First-principles data

compound & space group & case & method & remark & γ$_{surf}$ [J/m^2] & experimental value \\
\hline
OsMg$_{2}$H$_{6}$(111) & Fm-3m & 15.3 Å thick layer & SCAN & doubtful: it includes the strain energy of another functional's geometry & 0.56 & - \\
ordered Zr$_{0.5}$Ti$_{0.5}$N(11-20) & P-6m2 & 7.6 Å thick layer & PBE & doubtful: it includes the strain energy of another functional's geometry & 2.47 & - \\
TiO$_{2}$-II(001) & Pbcn & 7.3 Å thick layer & PBEsol & - & 1.33 & TiO2 (rutile, P42/mnm): mean surface energy = 2.2 J/m² (calorimetry) \\
ordered InP$_{0.4}$As$_{0.2}$Sb$_{0.4}$(11-20) & R3m & 6.5 Å thick layer & r2SCAN & - & 0.53 & - \\
SnPbGe2 & P3m1 & (11-20) surface, 6.7 Å film & PBE & - & 0.49 & - \\
NiCoSi$_{4}$(110) & C2/m & 10.8 Å thick layer & r2SCAN & - & 2.03 & - \\
SnTlRbF$_{6}$(11-20) & P3m1 & 6.2 Å thick layer & PET-OMAD-S (machine-learned potential) & - & 0.21 & - \\
Bi2O2Se & I4/mmm & (100) surface, 3.9 Å film & LDA & - & 0.56 & - \\
t-Te(0001) & - & 9.9 Å thick layer & LDA & - & 0.57 & - \\
moganite (SiO$_{2}$) & - & (001) slab, 10.3 Å thick layer & r2SCAN & - & 2.38 & SiO2 (phase not stated): mean surface energy = 0.287 J/m² (surface free energy in vacuo) \\
FeScLa$_{2}$O$_{6}$(11-20) & P-6m2 & 7.6 Å thick layer & PBE & not the ground state & 0.45 & - \\
AlBN$_{2}$(11-20) & P3m1 & 7.1 Å thick layer & PBE & doubtful: it includes the strain energy of another functional's geometry & 1.03 & - \\
Ru$_{2}$TaTi(110) & P4/mmm & 6.5 Å thick layer & PBEsol & - & 2.60 & - \\
karrooite (MgTi2O5) & Cmcm & (001) surface, 10.0 Å film & PBEsol & - & 1.29 & - \\
MgSiN2 & P3m1 & (11-20) surface, 4.6 Å film & PET-OMat-S+D3(BJ) (machine-learned potential) & - & 1.64 & - \\
ordered PbS$_{0.5}$Se$_{0.5}$(11-20) & P3m1 & 7.6 Å thick layer & PBEsol & - & 0.14 & - \\
MgCd4Se5 & R3m & (11-20) surface, 8.7 Å film & r²SCAN+D3(BJ) & doubtful: it includes the strain energy of another functional's geometry & 0.49 & - \\
AgAu(11-20) & P-6m2 & 5.7 Å thick layer & PBEsol & - & 1.18 & - \\
MnAu2 & I4/mmm & (001) surface, 8.6 Å film & PBEsol & - & 1.63 & - \\
RuO2 & P42/mnm & (001) surface, 6.2 Å film & PBE & - & 1.61 & - \\
Mn2Sb & P4/nmm & (100) surface, 7.7 Å film & RPBE & not the ground state; doubtful: it includes the strain energy of another functional's geometry & 0.88 & - \\
ordered Hf$_{0.5}$Zr$_{0.5}$O$_{2}$(001) & P2$_{1}$/c & 10.7 Å thick layer & SevenNet-0 (machine-learned potential) & - & 1.24 & - \\
cubic GeTe(100) & Fm-3m & 12.0 Å thick layer & r2SCAN & doubtful: it includes the strain energy of another functional's geometry & 0.13 & - \\
ZnCuSe$_{2}$(11-20) & R3m & 3.9 Å thick layer & PET-OMAD-S (machine-learned potential) & - & 0.40 & - \\
ordered In$_{0.5}$Ga$_{0.25}$Al$_{0.25}$N(11-20) & P3m1 & 8.4 Å thick layer & PBE & - & 1.24 & - \\
AlScYN$_{3}$(11-20) & P3m1 & 4.8 Å thick layer & PBEsol & - & 2.56 & - \\
AlSb(110) & - & 11.0 Å thick layer & rVV10 & - & 0.69 & - \\
BiSb(11-20) & R3m & 11.2 Å thick layer & revPBE & doubtful: it includes the strain energy of another functional's geometry & 0.30 & - \\
ZnSeO$_{4}$(001) & P2/c & 9.6 Å thick layer & CHGNet 0.3.0+D3(BJ) (machine-learned potential) & doubtful: the cells may differ in a second way, such as a distortion that only some of them made, so their differences needn't come from the stated change & -0.19 & - \\
BiSi$_{2}$NbO$_{8}$(100) & I-4m2 & 10.2 Å thick layer & PBEsol & - & 0.47 & - \\
epsilon-SnCu$_{3}$(100) & Pmmn & 6.3 Å thick layer & PBE+D3 & doubtful: it includes the strain energy of another functional's geometry & 1.39 & - \\
InPt$_{4}$Sb(010) & C2/m & 4.0 Å thick layer & PET-OMAD-S (machine-learned potential) & - & 1.56 & - \\